Computed values

Cu3ZnAl2 [Imma] / DFT-r2SCAN / electronic DOS in a window of about ±0.4 eV centered on the Fermi energy 0.168 states/eV per atom
monoclinic La8Sb2Te4SeS [C2/m] / DFT-PBEsol / electronic DOS in a window of about ±0.4 eV centered on the Fermi energy 0.539 states/eV per atom / isotropic shear modulus μ (Hill approximation) 31.49 GPa / E_Hill 81.21 GPa / polycrystalline Poisson's ratio ν (Hill average) 0.289 / longitudinal acoustic velocity (polycrystalline average) 4.021 km/s / transverse acoustic velocity v_T in polycrystalline form 2.188 km/s